First-principles data

crystal & case & method & remark & solute segregation energy to the energetically preferred site from a substitutional site in bulk CoSi$_{2}$ (negative if bound) [eV] \\
\hline
Cl substituting for Si at the Σ5 (310)[001] symmetric tilt grain boundary in fluorite CoSi2 & one solute atom per 0.89 nm² & r2SCAN & not checked against measurements & -2.27 \\